First-principles data

formula & system & method & remark & result \\
\hline
gas-phase electron-impact dissociative ionization e + SiH3(OH) → SiH3⁺ + OH + 2e & - & PBE0-D3(BJ)//ωB97X-D3(BJ) & not checked against measurements & E_th (thermochemical, 0 K) 13.23 eV \\
the reaction SiI2N(CH3)2* → SiIN(CH3)2* + I* on Si-terminated C49-TiSi2(021) (axes a < c < b) & - & optB88-vdW//rev-vdW-DF2 & not checked against measurements & reaction energy with each species adsorbed separately -0.69 eV \\
wurtzite GaN with Ca on 25% of the cation sites and Hf on 25% of the cation sites & stress-free, one quasi-random Ga24Ca12Hf12N48 cell, single domain & DFT-LDA & not checked against measurements & e33 2.10 C m⁻²; e31 -0.58 C m⁻²; e15 -0.28 C m⁻²; effective e31 of a clamped film -2.16 C m⁻² \\
In-Ga-Zn oxide (amorphous, 2:1:1 metal atomic ratio) & In atom (neighbours O at 2.10, 2.24, 2.26, 2.27, 2.31 and 2.35 Å; nearest metal Ga at 3.10 Å; 4.53 Å from the defect) at an O vacancy (charge +1; the missing O was bonded to 2 In and 1 Ga; nearest metals In at 2.0 Å, In at 2.1 Å, Ga at 2.8 Å, Zn at 3.7 Å and Ga at 3.8 Å) & r2SCAN meta-GGA & not checked against measurements; a learned potential made the glass; this method's Ga and In couplings were 30 to 70% too small in two measured radicals; the isotropic part lacks core polarization; this form is never the stable one in HSE06 & ¹¹⁵In Fermi contact hyperfine coupling 34.9 MHz; principal value of A(¹¹⁵In) with the smallest magnitude 34.4 MHz; principal ¹¹⁵In hyperfine coupling constant of intermediate magnitude 34.7 MHz; ¹¹⁵In A-tensor principal value (largest by absolute value) 35.5 MHz \\
aqueous reaction H2O + H15FOSi10 (SMILES O[Si]1(F)[SiH]2[SiH2][SiH]3[SiH2][SiH]([SiH2]2)[SiH2][SiH]1[SiH2]3) → H17FO2Si10 (SMILES O[Si](O)(F)[SiH]1[SiH2][SiH]2[SiH2][SiH2][SiH2][SiH]([SiH2]2)[SiH2]1) & undissociated molecules at 1 mol/L in pure water, no explicit solvent & ωB97M-V/C-PCM//B3LYP-D4 & checked against only a few measurements & reaction free energy at 25 °C -79.3 kJ/mol \\
single Br-for-Rh substitution 0.5 Å deep in Si-terminated RhSi(011) (MnP prototype) & axes b < a < c, Br relaxes off the site & RPBE on rescaled rev-vdW-DF2 geometries & the same calculation in rev-vdW-DF2 missed its lab check on pure metals; metastable, as the impurity lies lower away from the site; reference state: a whole plane shifted sideways, so it may depend on the slab's size; reference state: metastable, as a structure with a displaced host atom lies lower & segregation energy relative to the equivalent site 3.3 Å below the surface (negative if this site is favored) -3.82 eV \\
clean (-111) surface of monoclinic HfO2 & ordered monolayer of the sulfonic acid C6H6O3S (R-SO3H → RSO3* + H*, R = phenyl, H* on a surface anion), 2.29 molecules per nm², 1 per cell & rev-vdW-DF2 & this kind of calculation missed its lab check; such tilts were far too large & tilt angle of the tails relative to the surface normal 66 ° \\
clean (2×2)-reconstructed GaN(0001) with gallium adatoms & reaction N2H4(g) → NH2* + NH2* (dissociative adsorption; NH2 goes to the Ga rest atom and NH2 to the Ga adatom) at an adatom and the nearest rest atom (bare Ga and bare Ga), 1.05 nm² cell & transition-state theory on r2SCAN+rVV10 & this method missed its lab check on barriers & base-10 logarithm of the rate constant (s⁻¹) at 700 °C, with the adsorbed state as the initial state 7.8; base-10 logarithm of the rate constant (s⁻¹) at 900 °C, with the adsorbed state as the initial state 8.8; base-10 logarithm of the rate constant (s⁻¹) at 1100 °C, with the adsorbed state as the initial state 9.5 \\
In-Ga-Zn oxide (amorphous, 1:3:6 metal atomic ratio) & O atom (bonded to 1 Ga and 3 Zn; 2.79 Å from the defect) at an O vacancy holding two H (charge +2; as one H on metal and a hydroxyl; the missing O was bonded to 1 Ga and 3 Zn; nearest metals Ga at 1.7 Å, Zn at 2.0 Å, Zn at 2.1 Å, Zn at 2.4 Å and Ga at 3.3 Å) & LAK on r2SCAN geometries & such values missed their lab check; a learned potential made the glass; includes a lasting rearrangement of the glass & nuclear quadrupole coupling constant C_Q of ¹⁷O -2.12 MHz \\
[Ga(C2H7NO)(C2H8NO)(OH)(H2O)2]³⁺ in aqueous solution & octahedral, singlet, ligand bound by 2 alcohol OH and 1 amine N, protonated at amine N and coordinated alcohol O ×2; ligand, in any protonation state: ethanolamine & ωB97M-V/SMD//B3LYP-D4 with no outer waters & - & Wiberg bond order of the Ga–N(amine) bond 0.46; Wiberg bond order from Ga to the ligand's alcohol OH 0.34; WBI of the Ga–O(hydroxide) bond 0.64; lowest Ga–OH2 Wiberg bond index 0.35; greatest Ga–O_w Wiberg index among the water ligands 0.37 \\
gas-phase dissociative ionization e⁻ + MoMeF5 → MoF5⁺ + CH3 + 2 e⁻ & - & PBE0-D3(BJ)//ωB97X-D3(BJ) & not checked against measurements & E_th (thermochemical, 0 K) 11.09 eV \\
TaF4Cl → TaF4 + Cl (gas phase) & - & PBE0-D3(BJ)//ωB97X-D3(BJ) & not checked against measurements & bond strength (BDE, 0 K) 4.25 eV \\
amorphous In-Ga oxide (In:Ga = 1:1) & O atom (bonded to 2 In and 1 Ga; to 3 In and 1 Ga without the defect; 2.76 Å from the defect) at an O vacancy (charge 0; the missing O was bonded to 2 In and 1 Ga; nearest metals In at 1.6 Å, In at 1.8 Å, Ga at 2.2 Å, Ga at 3.6 Å and Ga at 3.7 Å) & HSE06 on r2SCAN geometries & such values missed their lab check; a learned potential made the glass & nuclear quadrupole coupling constant C_Q of ¹⁷O 5.08 MHz \\
bare W(110) & reaction HfCp(NMe2)3 → C11H22HfN3* + H* (by C-H scission; HfCp(NMe2)3 = (cyclopentadienyl)tris(dimethylamido)hafnium) at a full inhibitor layer of acetic acid (bound by AcOH → C2H3O2* + ½ H2; 7.4 per nm²), less one molecule per cell,, 1.48 nm² cell & rev-vdW-DF2//r2SCAN+rVV10 & not checked against measurements; a product has no bond to the surface, and might desorb & ΔE_rxn (separated reactants → adsorbed products) 0.69 eV \\
In-Ga-O in the amorphous phase (In:Ga at. ratio 3:1) & O atom (bonded to 4 Ga; 3.19 Å from the defect) at interstitial H (charge +1; as a hydroxyl; nearest metals In at 2.4 Å, Ga at 2.6 Å, In at 2.7 Å, In at 2.9 Å and Ga at 3.2 Å) & HSE06 on r2SCAN geometries & such values missed their lab check; a learned potential made the glass & nuclear quadrupole coupling constant C_Q of ¹⁷O 2.82 MHz \\
Zr-O cleavage reaction in the wet etch of Zr silicate by aqueous OH⁻ (model cluster Zr(OH)3-OSi(OH)3) & 3 further explicit waters, etchant at 1 mol/L, hydrolysis & ωB97M-V/SMD//B3LYP-D4 & this method missed its lab check; includes the metal's uptake of water; the metal may hold too few waters; forms with a further bridge, which can be much lower, were left out & ΔG_RC relative to isolated reactants (T = 25 °C) -77.5 kJ/mol; ΔG‡ (Zr–O cleavage, 25 °C, vs. separated reactants) -29.5 kJ/mol; Gibbs energy ΔG of the post-reactive complex relative to the reactants at infinite separation (25 °C) -56.2 kJ/mol \\